Calculated properties

When InGaZnO4 (R3m) with B on 11.1% of the Zn sites (1.4×10²¹ cm⁻³) (crystal with Ga and Zn in separate layers, periodic array of neutral dopants, at the undoped r2SCAN lattice, site symmetry m, no spin-orbit coupling) is calculated with LAK on r2SCAN geometries (remark: not checked against measurements; another form is close in energy, and other methods may prefer it), the dopant scattering strength for electrons 1.51 eV from the band edge at scattering vector 0.73 Å⁻¹, as rms matrix element times cell volume is 13 eV Å³.
We ran r2SCAN ΔSCF on HSE06 geometries on an N atom (bonded to 4 Ga at 1.88 to 2.04 Å; 1.9 Å from the defect's centre; 1.5 Å into the GaN from the interface at the Ga face (0001) of GaN) at a Ga dangling bond (backed by three N) (charge +1; 1.2 Å into the GaN from the interface at the Ga face (0001) of GaN) in a stack of HfO2 on GaN(0001) (remark: atoms' shifts narrowly missed their lab check; one small model of the interface) and found that its XPS binding-energy shift of N 1s from the same atom's defect-free value is 0.75 eV.
We ran LAK on r2SCAN geometries on a Ga atom (bonded to 5 O; 2.45 Å from the defect) at interstitial H (charge +1; as a hydroxyl; nearest metals Ga at 2.4 Å, In at 2.6 Å, Ga at 2.7 Å, Ga at 2.7 Å and In at 3.2 Å) in a-In–Ga–Zn–O with cation ratio In:Ga:Zn = 3:2:1 (remark: such values missed their lab check; a learned potential made the glass) and found that its ⁷¹Ga QCC (C_Q) is -17.4 MHz.
We ran r2SCAN ΔSCF on r2SCAN+rVV10 geometries on an N atom (in C6H16NSi; bonded to 2 C and Si, and to Ga of the surface) of reacted SiH3(NiPr2) (split into C6H16NSi (on Ga and O) and H (on Ga)) on adsorbate-free β-Ga2O3(010) (coverage 0.73 per nm²) (remark: its lab check passed, but had no case like this; the surface is metastable, as it has a lower form; other products may be lower) and found that its N 1s BE (vs. E_vac of the adsorbate-free surface, one-point calibration to experiment) is 404.47 eV.
We ran PBEsol on an adsorbed Zn6 cluster on otherwise adsorbate-free wurtzite ZnO(10-10) (unreacted with the surface) (remark: the same calculation in r2SCAN+rVV10 missed its lab check; a larger cell may hold a lower, longer shape) and found that its E_upright/heaped − E_flat is 0.06 eV.
When gallium-site lithium paired with nitrogen-site fluorine in wurtzite GaN (charge +1, spin 1/2, about Cs symmetry, nucleus: Ga with 4 N at 1.92 to 1.96 Å, 1.95 Å from the atom with the most spin, mean of 2 alike) is calculated with HSE06 (remark: the isotropic part lacks core polarization), the ⁶⁹Ga A-tensor eigenvalue of least magnitude is -91.7 MHz, the middle principal value of A(⁶⁹Ga) by magnitude is -93.4 MHz and the gallium-69 hyperfine parameter along the principal axis of strongest coupling is -93.7 MHz.
We ran RPBE on r2SCAN geometries on vacancy-assisted diffusion of substitutional cadmium on titanium sites in Ti2CN [I4_1/amd] (an ordered alloy) (remark: the same calculation in r2SCAN missed its lab check) and found that its diffusion activation energy at constant vacancy concentration is 3.84 eV.
When a surface Ge atom (bonded to 3 Ge, and to Cl of the adsorbate; 0.5 Å below the adsorbate-free surface's top heavy atom) beside reacted Si2Cl6 (split into Cl5Si2 (on Ge) and Cl (on Ge)) on adsorbate-free Ge(100) with buckled Ge-Ge dimers in a p(2×2) arrangement (coverage 0.78 per nm²) is calculated with r2SCAN+rVV10 (remark: other products may be lower), the smallest bond length d(Ge–Ge) is 2.46 Å, the longest Ge–Ge bond length is 2.52 Å and the Ge–Cl bond length to the adsorbate is 2.20 Å.
We ran HSE06 on interstitial oxygen near the interface between amorphous ZrO2 and the underlying amorphous Al2O3 (0.9 Å into the amorphous Al2O3 from interface 1, bonded to 2 Al + 1 Zr at charge +2, bonded to 3 Al at charge -2) (remark: one site in one model; the defect moves or rebonds away from this site) and found that its total spin magnetization in charge state 0 is 0.00 μB, its distance from the O atom to its nearest bonded neighbor, Al, in the 0 charge state is 1.745 Å and its IAO atomic charge of O for the defect in charge state 0 is -0.86 e.
When one adsorbed Ta atom on an Pd(100) substrate is calculated with transition-state theory on r2SCAN+rVV10 with PBEsol's prefactor (remark: this method missed its lab check on barriers; the adatom is metastable, as it's lower once it enters or rearranges the surface; the program warned about an electronic state; the slab's magnetism may be an artefact), the jump rate per path along the easiest diffusion direction at 25 °C is 1.4e-22 s⁻¹, the jump rate per path along the easiest diffusion direction at 100 °C is 1.1e-15 s⁻¹, the jump rate per path along the easiest diffusion direction at 250 °C is 8.1e-08 s⁻¹ and the jump rate per path along the easiest diffusion direction at 400 °C is 0.0019 s⁻¹.
We ran DD-PBE0 on HSE06 geometries on W on Ga's site in zinc-blende GaP [F-43m] (charge +1, spin 1, about Td symmetry, nucleus: W with 4 P at 2.36 Å, part of the defect and with the most spin) (remark: transition-metal guests' couplings missed their lab check; much of the isotropic part may be the PAW potential's error; the PAW potential made test molecules' isotropic parts too large; the orbital term is left out, and may be large; the isotropic part lacks core polarization) and found that its ¹⁸³W Fermi contact coupling a_iso is -62.0 MHz.
When an O atom (bonded to 2 In and 1 Ga at 1.85 to 2.09 Å) in amorphous In-Ga-Zn oxide (In:Ga:Zn = 1:2:1) (defect-free, quenched sample 5) is calculated with LAK on r2SCAN geometries (remark: such values missed their lab check; a learned potential made the glass), the ¹⁷O NMR quadrupolar coupling parameter C_Q is 3.90 MHz.
We ran HSE06 on a chromium interstitial defect paired with a substitutional zinc impurity in diamond cubic Si (charge -1, spin 5/2, about C3v symmetry, nucleus: Zn with 4 Si at 2.28 to 2.45 Å and 1 Cr at 2.48 Å, part of the defect, 2.48 Å from the atom with the most spin) (remark: the isotropic part lacks core polarization) and found that its smallest-magnitude principal value of the ⁶⁷Zn hyperfine tensor is -2.28 MHz, its zinc-67 hyperfine interaction along the principal axis of intermediate coupling strength is -2.36 MHz and its largest-magnitude principal value of the ⁶⁷Zn hyperfine tensor is -2.36 MHz.
We ran TASK on r2SCAN geometries on Si:Be (Fd-3m, [Be] = 3.9×10²⁰ cm⁻³, 0.781% of Si sites) (periodic array of neutral dopants, at the undoped r2SCAN lattice, no spin-orbit coupling) (remark: not checked against measurements) and found that its penetration of the Fermi level into the valence band is 0.243 eV and its depth of E_F below the CB edge is 1.161 eV.
We ran DD-RSH-CAM on aluminum-site bismuth in ordered Ga0.125Al0.875N [Cm] (an ordered alloy, on the 4b site with 4 N neighbours at a mean 1.89 Å) (remark: spin-orbit coupling matters here, and is left out) and found that its (+2/+1) thermodynamic transition level above the valence band edge is 2.51 eV, its (+2/+1) thermodynamic transition level below the conduction band edge is 3.47 eV, its (+1/0) thermodynamic transition level above the valence band edge is 3.25 eV and its (+1/0) thermodynamic transition level below the conduction band edge is 2.74 eV.
When indium-site lead in zinc-blende InAs [F-43m] (charge +1) is calculated with PBEsol (remark: the host's gap nearly or wholly closes in this functional), the onsite force constant Φ_ii of the lead atom along any direction is 8.3 eV/Å².
We ran DD-r2SCAN on carbon-site chlorine paired with carbon on the silicon site in 4H-SiC [P6_3mc] (on the hexagonal site of C and the quasi-cubic site of Si, net spin 1 μB at charge 0 and 0 μB at charge -1) (remark: the same atoms are lower as another defect; depends on the cell's size) and found that its ΔQ (0/-1) is 1.05 amu^½ Å and its max. atomic displacement, 0/-1 is 0.14 Å.
We ran DD-PBE0 on interstitial oxygen in amorphous indium zinc oxide (In:Zn = 5:1) (at a site where it rests at charge 0 as a peroxide ion, with O bonded to In at 2.31 Å, In at 2.36 Å, In at 2.42 Å, and O bonded to Zn at 2.06 Å, In at 2.20 Å, In at 2.39 Å) (remark: a learned potential made the glass; not checked against measurements, and a related check on crystals missed; a single hole may be bound too weakly; one site in one model; a lower form of another sort isn't counted) and found that its effective two-electron correlation energy (U_eff) is -1.13 eV.
When yttrium-site cobalt in cubic Y2O3 (on the Y site with 6 O neighbours at a mean 2.28 Å, net spin 3 μB at charge +1 and 4 μB at charge 0, in a metastable form at charge +1) is calculated with DD-r2SCAN (remark: the same atoms are lower as another defect; such values missed their lab check), the reorganisation energy λ for q = +1, starting at the q = 0 equilibrium geometry is 0.88 eV, the mean number of phonons emitted (Huang–Rhys factor) on relaxing in charge state +1 from the charge 0 geometry is 21, the effective harmonic phonon energy of the q = +1 potential energy curve in the +1/0 configuration coordinate diagram is 35 meV, the reorganisation energy λ for q = 0, starting at the q = +1 equilibrium geometry is 1.13 eV, the mean number of phonons emitted (Huang–Rhys factor) on relaxing in charge state 0 from the charge +1 geometry is 29 and the effective harmonic phonon energy of the q = 0 potential energy curve in the +1/0 configuration coordinate diagram is 34 meV.
When the V_Al–C complex in PtAl2 [Fm-3m] is calculated with r2SCAN (remark: not checked against measurements; the lowest interstitial has a host atom off its site, which may take a high barrier to reach; in the undisturbed crystal it would dissolve less, bind to vacancies more strongly and perhaps move faster), the log₁₀ c_v for 50% C trapping at 100 °C (c_v in vacancies per host atom) is -7.4, the log₁₀ c_v for 50% C trapping at 400 °C (c_v in vacancies per host atom) is -3.9 and the log₁₀ c_v for 50% C trapping at 800 °C (c_v in vacancies per host atom) is -2.3.
We ran DD-r2SCAN on a substitutional scandium impurity in C [Fd-3m] (net spin 1 μB at charge 0 and 0 μB at charge -1) (remark: a lower electronic state was found; such values missed their lab check) and found that its reorganisation energy λ for q = 0, starting at the q = -1 equilibrium geometry is 0.54 eV, its mean number of phonons emitted (Huang–Rhys factor) on relaxing in charge state 0 from the charge -1 geometry is 15, its effective harmonic phonon energy of the q = 0 potential energy curve in the 0/-1 configuration coordinate diagram is 35 meV, its reorganisation energy λ for q = -1, starting at the q = 0 equilibrium geometry is 0.43 eV, its mean number of phonons emitted (Huang–Rhys factor) on relaxing in charge state -1 from the charge 0 geometry is 18 and its effective harmonic phonon energy of the q = -1 potential energy curve in the 0/-1 configuration coordinate diagram is 24 meV.
We ran G0W0@ωB97X-D3(BJ)//ωB97X-D3(BJ) on gaseous ICl2 (name: iodine dichloride) (remark: not checked against measurements) and found that its electron binding energy of occupied level 1, numbered downward from the highest with degenerate levels taken together is 10.3 eV, its electron binding energy of occupied level 2, numbered downward from the highest with degenerate levels taken together is 10.3 eV, its electron binding energy of occupied level 3, numbered downward from the highest with degenerate levels taken together is 10.5 eV, its electron binding energy of occupied level 4, numbered downward from the highest with degenerate levels taken together is 11.6 eV, its electron binding energy of occupied level 5, numbered downward from the highest with degenerate levels taken together is 12.1 eV and its electron binding energy of occupied level 6, numbered downward from the highest with degenerate levels taken together is 12.3 eV.
When BN [P63/mmc] (layered hexagonal structure, in shear on (0001) along [1-100], other stresses relaxed) is calculated with rev-vdW-DF2 (remark: the same calculation in r2SCAN+rVV10 missed its lab check), the theoretical shear strength at the first true-stress peak is 0.32 GPa.
We ran harmonic transition-state theory on rev-vdW-DF2 on Si3H8* → SiH3SiH2* + SiH3* on the (100) face of CoSi, Co/Si-terminated, with 3.4 CH2CHCH2 nm⁻² preadsorbed (1.17 nm² cell) (remark: this method missed its lab check on clean surfaces' barriers; the layer rearranges into a higher form than its reference, and a lower one may exist; it may split as it lands; the barrier may be far too high, as the path may not begin at the reactant's lowest pose; a lower path, on which other bonds change too, may exist) and found that its lg(k_fwd/s⁻¹) at 200 °C is -12.9, its lg(k_fwd/s⁻¹) at 300 °C is -8.7 and its lg(k_fwd/s⁻¹) at 400 °C is -5.7.